Compound; Method; Remark; Co-Cl bond length in the transition state (breaking bond) [Å]; Aluminum-chlorine distance in the activated complex (bond being formed) [Å]; q_ads(TS), net Bader charge [e]; ZPE correction to E_a,fwd [eV]
step in which adsorbed Al(C₂H₅)₂ and adsorbed CoCl₂ react to give adsorbed Al(C₂H₅)₂Cl and adsorbed CoCl on Al/Co-terminated CoAl(110); rev-vdW-DF2; "the saddle has no imaginary mode on a rigid slab; close to its periodic image, so may depend on the cell's size; the saddle is only one stage's, and another may be higher; the barrier may be too low, as DFT didn't follow the whole path; DFT didn't follow the whole path"; 2.97; 2.42; -0.84; -0.02